Calculated properties

Compound	Symmetry	Method	Result
triclinic RbHg2MnBr8	#2	r2SCAN+U+rVV10 shifted to the HSE06 gap	long-wavelength limit of the optical refractive index n_∞ 2.21; high-frequency dielectric constant 4.87; index of refraction n for 589 nm light 2.38; long-wavelength Δn 0.262; birefringence Δn at 589 nm 0.824; direct absorption onset at α = 1 μm⁻¹ 1.59 eV
tetragonal ZrAsP	#129	r2SCAN	electronic DOS at the Fermi energy 0.35 per eV per atom
orthorhombic CsFeScS3	#63	r2SCAN	⟨q_Bader⟩(Cs) 0.83 e; ⟨q_Bader⟩(Fe) 0.99 e; ⟨q_Bader⟩(Sc) 1.85 e; ⟨q_Bader⟩(S) -1.22 e
orthorhombic Ag2V3TeS6	#38	r2SCAN	Im ε_inter at ħω = 3 eV 9.1; Im ε_inter at ħω = 5 eV 11